compound  system  functional  remark  result
Ta diffusion along the Σ3 (112)[1-10] symmetric tilt grain boundary in bcc Mo  -  PBEsol  the same calculation in r2SCAN missed its lab check  diffusion activation energy along [1-10], including any defect formation 4.01 eV; diffusion activation energy along [11-1], including any defect formation 3.87 eV; activation energy in the easiest direction minus the bulk value -0.42 eV; Qgb,min − Q_bulk + E_seg -0.38 eV
diffusion of zinc in bulk ruthenium  -  RPBE  the same calculation in r2SCAN missed its lab check  activation energy of diffusion, Ea, with any defect formation energy included 4.41 eV
Ru diffusion in bulk fcc Ir  -  RPBE  the same calculation in r2SCAN missed its lab check; not relaxed in its magnetic state  activation energy of diffusion, Ea, with any defect formation energy included 4.26 eV
chlorine diffusing along a symmetric Σ3 (112)[1-10] tilt boundary in FCC rhodium  -  RPBE  the same calculation in r2SCAN missed its lab check  diffusion activation energy along [1-10], including any defect formation 1.33 eV; diffusion activation energy along [11-1], including any defect formation 2.01 eV
Si diffusion along the Σ9 (114)[1-10] symmetric tilt grain boundary in bcc W  -  r2SCAN  this method missed its lab check  diffusion activation energy along [1-10], including any defect formation 2.11 eV
P diffusion along the coherent interface of Rh(111) with Ru(0001)  coincidence lattice with 1:1 surface cells, θ = 0°, ε(Ru) = -0.6%, -0.6%  PBEsol  the same calculation in r2SCAN missed its lab check; an idealized interface  diffusion activation energy along [-101], including any defect formation 2.34 eV; diffusion activation energy along [1-21], including any defect formation 2.34 eV; activation energy in the easiest direction minus the bulk value -0.18 eV; Qgb,min − Q_bulk + E_seg -0.19 eV
Pd diffusion along the coincidence interface between Ir (111) and the O-terminated (0001) face of α-quartz SiO2  13:4 supercell match, relative rotation 13.9°, with the strain (-0.4% and -0.4%) applied to SiO2  PBEsol  the same calculation in r2SCAN missed its lab check; an idealized interface  diffusion activation energy along [-101], including any defect formation 2.28 eV; diffusion activation energy along [1-21], including any defect formation 2.28 eV; activation energy in the easiest direction minus the bulk value -2.27 eV; Qgb,min − Q_bulk + E_seg -3.15 eV
hydrogen diffusion along the (001) Σ5 twist boundary in fcc Cu  -  r2SCAN  this method missed its lab check  diffusion activation energy along [310], including any defect formation 0.26 eV; diffusion activation energy along [-130], including any defect formation 0.26 eV; activation energy in the easiest direction minus the bulk value -0.10 eV; Qgb,min − Q_bulk + E_seg -0.29 eV
Sn diffusion along the coincidence interface of Rh(111) with Si-terminated 3C-SiC(111)  matched at 4:3 surface cells, rotated by 30°, SiC strained by 0.7% and 0.7%  PBEsol  the same calculation in r2SCAN missed its lab check; an idealized interface  diffusion activation energy along [-101], including any defect formation 3.28 eV; diffusion activation energy along [1-21], including any defect formation 3.28 eV; activation energy in the easiest direction minus the bulk value -0.48 eV; Qgb,min − Q_bulk + E_seg -0.59 eV
grain boundary diffusion of Cl along the Σ5 (210)[001] symmetric tilt grain boundary in fcc Au  -  RPBE  the same calculation in r2SCAN missed its lab check  diffusion activation energy along [001], including any defect formation 0.46 eV
interfacial diffusion of Zn along the Ti-terminated Ir(111)–TiN(111) coincidence boundary  16:13 supercell match, relative rotation 13.9°, with the strain (0.8% and 0.8%) applied to TiN  PBEsol  the same calculation in r2SCAN missed its lab check; an idealized interface; metastable, as the host can rebuild around the defect  diffusion activation energy along [-101], including any defect formation 4.12 eV; diffusion activation energy along [1-21], including any defect formation 4.12 eV; activation energy in the easiest direction minus the bulk value -0.32 eV; Qgb,min − Q_bulk + E_seg -0.50 eV
N diffusion along the Σ9 (114)[1-10] symmetric tilt grain boundary in bcc Ta  -  RPBE  the same calculation in r2SCAN missed its lab check  diffusion activation energy along [1-10], including any defect formation 1.81 eV; diffusion activation energy along [22-1], including any defect formation 1.81 eV; activation energy in the easiest direction minus the bulk value 0.42 eV; Qgb,min − Q_bulk + E_seg -0.08 eV